Simulation summary

Crystal & Space group & Case & Method & Substitution energy E_sub [eV] \\
\hline
InGaAl2N4 & P-42m & Pb_{In} center, 1 in 4 & PET-OMat-S (machine-learned potential) & 2.3 \\